amorphous phase of In-Ga-Zn-O with 1:3:6 cation stoichiometry, O atom (of a hydroxyl; neighbours Ga at 1.98 Å (which has 4 O), Zn at 2.07 Å (5 O), Zn at 2.10 Å (4 O); H at 0.975 Å; 0.97 Å from the defect) at interstitial H (charge -1; as a hydroxyl; nearest metals Ga at 2.4 Å, Zn at 2.5 Å, Zn at 2.6 Å, Zn at 2.7 Å and Ga at 2.9 Å) by LAK ΔSCF on r2SCAN geometries (remark: a learned potential made the glass; metals trap two of the electrons, and in HSE06 such forms are almost never as stable as charge +1; includes a lasting rearrangement of the glass; without the cell's charged background, about 0.2 eV higher per unit of positive charge) => core-electron binding energy shift ΔCEBE of O 1s from the O mean in the defect-free film 2.24 eV
amorphous In-Ga-Zn oxide (In:Ga:Zn = 4:1:1), O atom (neighbours Ga at 1.79 Å (which has 4 O), Zn at 1.90 Å (4 O), In at 2.06 Å (6 O)), defect-free, quenched sample 1 by HSE06 ΔSCF on r2SCAN geometries (remark: not checked against measurements; a learned potential made the glass) => core-electron binding energy shift ΔCEBE of O 1s from the O mean in the defect-free film 0.45 eV